Ba3CaIr2O9 (#164), (01-12)-oriented surface by r²SCAN => work function 3.90 eV
Lu3Al (#194), (11-22)-oriented surface by r²SCAN => work function 3.03 eV
D0a TiCu3, (121)-oriented surface by r²SCAN => work function 4.34 eV
Co3Pd8 (#12), (31-2)-oriented surface by r²SCAN => work function 4.92 eV